Within DFT-r2SCAN, MoIrNi (P21/m) is found to have a density of states within about 0.2 eV of the Fermi level of 0.735 states/eV per atom.
Within v2-sregTM, TiPd2In (P4/mmm) is found to have a density of states within about 0.2 eV of the Fermi level of 0.594 states/eV per atom and a mean Fermi velocity of 3.439 10⁵ m/s.
Within DFT (LDA), PdNi2AuIn2 (Cmmm) is found to have a density of states within about 0.2 eV of the Fermi level of 0.632 states/eV per atom.
Within DFT (LDA), RuCo3Ni2 (Amm2) is found to have a density of states within about 0.2 eV of the Fermi level of 1.301 states/eV per atom, a spin polarisation near the Fermi level of -21.29 % and a largest spin moment on one atom of 1.367 μB.
Within WC, NbMoN2 (P-3m1) is found to have a density of states within about 0.2 eV of the Fermi level of 0.407 states/eV per atom and a mean Fermi velocity of 5.938 10⁵ m/s.
W2Ru5Ni (Amm2) (+2% biaxial strain in the (001) plane) was studied in DFT-HSE06 (remark: doubtful: the average over energy may be far from the value at the Fermi level itself, and can even change the other way), where its density of states within about 0.2 eV of the Fermi level equals 0.450 states/eV per atom.
ordered Sr0.25Ca0.75Cu (P3m1) was studied in optB88-vdW, where its density of states within about 0.2 eV of the Fermi level equals 0.556 states/eV per atom.
Sc5Pt4Sn (P4/mmm) (ε_[100] = +2.4%, uniaxial) was studied in LDA (VWN), where its density of states within about 0.2 eV of the Fermi level equals 0.682 states/eV per atom.